Computed values

r2SCAN+rVV10 run on Cs6Au3HBr2 in C2/m finished: mean Bader basin volume (Cs) = 41.0 Å³, mean Bader basin volume (Au) = 50.7 Å³, mean Bader basin volume (H) = 24.7 Å³, mean Bader basin volume (Br) = 47.1 Å³
r2SCAN meta-GGA run on Tb2Nb3Ge4 in Pnma finished: mean Bader basin volume (Tb) = 16.8 Å³, mean Bader basin volume (Nb) = 16.6 Å³, mean Bader basin volume (Ge) = 21.7 Å³